Computed values

F-terminated m-HfO2(-111) (18.3 F nm⁻²), reaction Hf* + F* + Hdmae(g) → Hf(dmae)* + HF(g) (dmae = 2-dimethylaminoethoxide) at a top Hf atom (originally bonded to already come out onto the surface, 6.3 Å from its site, and has 6 F), for a reconstructed variant of the surface, lateral cell area 1.31 nm² by HSE06-D3(BJ)//r2SCAN+rVV10 (remark: not checked against measurements; the surface has many rebuilt forms, and lower ones may exist; the surface is metastable, as it has a lower form) -> reaction energy for uptake of the ligand -0.71 eV